Calculated properties

Formula; System; Method; Remark; Result
reaction SiH3CH3* → SiH2CH3* + H* on Si-terminated PtSi(011) (axes b < a < c) precovered with 4.4 PF3 per nm²; 1.58 nm² cell; optB88-vdW//rev-vdW-DF2; "the same calculation in rev-vdW-DF2 missed its lab check on clean surfaces' barriers; the layer rearranges into a lower form than its reference; the layer has a lower arrangement that the search missed; counts from the reactant's rearranged layer; the search may have missed a lower arrangement of the layer"; reaction barrier measured from the adsorbed reactant 0.70 eV
bare Pd(111); "C atom (in C3H9Si; bonded to 3 H and Si; one of 3 alike) of reacted SiHMe3 (split into C3H9Si (on Pd) and H (on Pd)), coverage 0.95 per nm²"; r2SCAN ΔSCF on r2SCAN+rVV10 geometries; "not checked against measurements; other products may be lower"; "core-level C 1s binding-energy shift (relative to C bonded to 3 H and Si in gaseous SiHMe3, after adding the adsorbate-free surface's work function) -1.47 eV; initial-state part of the C 1s shift (relative to C bonded to 3 H and Si in gaseous SiHMe3, after adding the adsorbate-free surface's work function) 0.82 eV; final-state (screening) part of the C 1s shift (relative to C bonded to 3 H and Si in gaseous SiHMe3, after adding the adsorbate-free surface's work function) -2.29 eV"
BaF2(111); reaction Ba* + 2 F* + 2 PMe3(g) → Ba vacancy + BaF2(PMe3)2(g) at a top Ba atom (originally bonded to 7 F), 1.48 nm² cell; RPBE//r2SCAN+rVV10; not checked against measurements; overall reaction energy per removed atom 3.76 eV
bilayer of GaSe-type Ga2SSe (S-Ga-Ga-Se from the bottom) on H-MoTe2 in AbA BccB stacking; sites lettered from the bottom, anions in capitals, strained to a common lattice; HSE06-D3(BJ) on r2SCAN+rVV10 geometries; not checked against measurements; ΔV (top vacuum − bottom vacuum) 222.2 mV